[GFN1-xTB (tight binding)] V2N (space group No. 136): lowest optical phonon at the zone centre (negative if imaginary) = -139.3 cm⁻¹
[MACE-MPA-0 (machine-learned potential)] Ti2IrAl3 (space group No. 65): lowest optical phonon at the zone centre (negative if imaginary) = 90.16 cm⁻¹